Calculated properties

According to r²SCAN+rVV10 with HSE06 band edges, AlGaN2(010) [Pmc2_1] [wurtzite (10-10)] with a Co2B(101) [I4/mcm] overlayer (remark: this method failed a lab check: a barrier's change between two metals on one substrate) has an n-type Schottky barrier height of 1.71 eV and a p-type Schottky barrier height of 2.67 eV.
According to r²SCAN+rVV10 with HSE06 band edges, Te(10-10) [P3_121] with a HfW2(110) [Fd-3m] overlayer (remark: this method failed a lab check: a barrier's change between two metals on one substrate) has an n-type Schottky barrier height of 0.31 eV and a p-type Schottky barrier height of 0.10 eV.
According to a dielectric-dependent hybrid + SOC, β-In0.5Ga1.5O3/β-Al0.5In0.5GaO3 on β-In0.5Ga1.5O3(010) has an electron barrier from β-In0.5Ga1.5O3 into β-Al0.5In0.5GaO3 of 0.371 eV, a calculated energy gap of β-In0.5Ga1.5O3 of 4.401 eV and a calculated energy gap of β-Al0.5In0.5GaO3 of 4.656 eV.
According to r2SCAN, the Pd2As/BeTe(110) contact has an energy per unit interface area of 0.88 J/m^2.
According to a dielectric-dependent hybrid + SOC, BaTiO3/SrZrO3 on SrZrO3(001) has a hole barrier from BaTiO3 into SrZrO3 of 0.964 eV, a calculated energy gap of BaTiO3 of 3.009 eV and a calculated energy gap of SrZrO3 of 5.925 eV.
At the a dielectric-dependent hybrid + SOC level, the interface of AgTaO3 with PbZr0.25Ti0.75O3, (001) orientation, at the in-plane lattice constant of SrTiO3 (remark: this method failed a lab check: barrier for electrons) shows an electron barrier from AgTaO3 into PbZr0.25Ti0.75O3 of -0.271 eV.
According to r2SCAN, a largely disordered LaRu/a-HfO2 gate stack, interfacial oxygen 4.5 nm⁻² (remark: a learned potential made the glass; this method failed its lab check) has an effective work function of the metal on the dielectric of 3.424 eV.
At the HSE06 with r²SCAN's spin-orbit shift level, GaSe on GeI2 shows a calculated energy gap of GeI2 of 2.665 eV and a calculated energy gap of GaSe of 2.983 eV.
At the r²SCAN+rVV10 with HSE06 band edges level, InSe(0001) [R3m] with an Al(110) [Fm-3m] overlayer (remark: this method failed a lab check: a barrier's change between two metals on one substrate) shows an n-type Schottky barrier height of -0.25 eV and a p-type Schottky barrier height of 1.37 eV.
According to r²SCAN+rVV10 with HSE06 band edges, Pm-3m YMg(100) on Pm-3m ScF3(100) (remark: this method failed a lab check: a barrier's change between two metals on one substrate) has an n-type Schottky barrier height of 0.93 eV and a p-type Schottky barrier height of 7.86 eV.
At the r²SCAN with HSE06 band edges level, the PtSi/Si(001) contact, with segregated In (remark: this method failed its lab check) shows an n-type Schottky barrier height of 0.78 eV and a p-type Schottky barrier height of 0.34 eV.
At the r²SCAN+rVV10 with HSE06 band edges level, Cmcm V2B3(010) on P63mc AlN(10-10) (remark: this method failed a lab check: a barrier's change between two metals on one substrate) shows an n-type Schottky barrier height of 2.72 eV and a p-type Schottky barrier height of 2.93 eV.
At the r2SCAN level, the GaAs/Ge(001) heterojunction with Te replacing an interfacial Ge atom (0.78×10¹⁴ per cm²) shows an E_seg (from bulk Ge) of -0.24 eV.
According to r2SCAN, Rh2Si on AlAs(001) has an energy per unit interface area of 0.85 J/m^2.
According to r²SCAN+rVV10 with HSE06 band edges, the CuCrO2(1-102) [R-3m]/ZrO2(110) [Fm-3m] heterojunction has a hole barrier from CuCrO2 into ZrO2 of 1.98 eV and an electron barrier from ZrO2 into CuCrO2 of 0.24 eV.
According to r2SCAN, a HfIr/a-Al2O3 gate stack (remark: a learned potential made the glass) has a vacuum work function of the separated metal slab of 3.492 eV and a work per unit area to separate the interface without relaxation of 3.319 J/m^2.
According to r²SCAN+rVV10 with HSE06 band edges, RbLuS2(10-14) [R-3m] with an Al(111) [Fm-3m] overlayer (remark: this method failed a lab check: a barrier's change between two metals on one substrate) has an n-type Schottky barrier height of 0.91 eV and a p-type Schottky barrier height of 2.33 eV.
At the r²SCAN+rVV10 level, Y4C5(010) [Pbam]/InTe(111) [Fm-3m] shows an ideal work of separation (W_sep) of 1.91 J/m^2, a smallest cross-interface atomic separation of 2.21 Å and an interfacial contact potential of -1.88 eV.
According to r²SCAN+rVV10 with HSE06 band edges, the CdS(11-20) [P6_3mc]/PtS(101) [P4_2/mmc] heterojunction has a hole barrier from CdS into PtS of -0.62 eV and an electron barrier from PtS into CdS of 0.00 eV.
According to r²SCAN+rVV10 with HSE06 band edges, ScNbO4(110) [P2/c] with a TiRu(110) [Pm-3m] overlayer (remark: this method failed a lab check: a barrier's change between two metals on one substrate) has an n-type Schottky barrier height of 0.84 eV and a p-type Schottky barrier height of 4.30 eV.
According to HSE06, Si in place of Ga at the interface of Pt(311) on GaN(10-10) (2.02×10¹⁴ per cm²) (remark: a lone dopant may differ; an idealized interface; the same calculation in r2SCAN failed its lab check on Si and Ge) has a ΔφBn, doped minus clean interface of -0.68 eV.
At the r2SCAN level, a largely disordered ScTa/a-HfO2 gate stack (remark: a learned potential made the glass; this method failed its lab check) shows an effective work function of the metal on the dielectric of 3.533 eV.
According to a dielectric-dependent hybrid + SOC, β-AlIn0.25Ga0.75O3/β-Al0.75In0.5Ga0.75O3 on β-Ga2O3(010) (remark: this method failed a lab check: barrier for holes) has a hole barrier from β-AlIn0.25Ga0.75O3 into β-Al0.75In0.5Ga0.75O3 of -0.112 eV.
According to r²SCAN+rVV10 with HSE06 band edges, the InSe(0001) [P6_3/mmc]/LaNbO4(22-1) [C2/c] heterojunction has a hole barrier from InSe into LaNbO4 of 1.99 eV and an electron barrier from LaNbO4 into InSe of -2.15 eV.
At the r²SCAN+rVV10 level, PtGe(101) [Pnma]/LaAlO3(110) [Pm-3m] (remark: this method failed a lab check: work of separation) shows an ideal work of separation (W_sep) of 1.05 J/m^2.
At the r²SCAN+rVV10 with HSE06 band edges level, Pd(001) on B2O3(01−11) (trigonal boria structure) shows an n-type Schottky barrier height of 3.68 eV.
According to r²SCAN+rVV10, Ba2NF(10-14) [R-3m]/BaTiO3(100) [Amm2] has an ideal work of separation (W_sep) of 3.17 J/m^2, a smallest cross-interface atomic separation of 1.80 Å and an interface dipole of -2.68 eV.
According to r²SCAN+rVV10 with HSE06 band edges, the SnSe(100) [Pnma]/BaTiO3(210) [P4mm] heterojunction has a hole barrier from SnSe into BaTiO3 of 2.67 eV and an electron barrier from BaTiO3 into SnSe of 0.36 eV.
According to r²SCAN+rVV10, C(0001) [P6_3/mmc]/MoTe2(001) [P2_1/m] has an ideal work of separation (W_sep) of 0.32 J/m^2, a smallest cross-interface atomic separation of 3.54 Å and an interfacial contact potential of -0.47 eV.
At the HSE06 level, P-4m2 Si3Ge(112) [diamond structure (110)] on P-4m2 AlGaAs2(100) [zincblende (110)], fit 2 (remark: not checked against measurements) shows a hole barrier from Si3Ge into AlGaAs2 of 0.39 eV and an electron barrier from AlGaAs2 into Si3Ge of -0.54 eV.
At the r²SCAN+rVV10 with HSE06 band edges level, the SrBr2(001) [P4/n]/SiGe(110) [F-43m] heterojunction shows a hole barrier from SrBr2 into SiGe of -2.77 eV and an electron barrier from SiGe into SrBr2 of 1.73 eV.
According to r²SCAN+rVV10, TiAl(101) on LaOCl(001) (matlockite structure) has an equilibrium interface separation deq of 2.07 Å.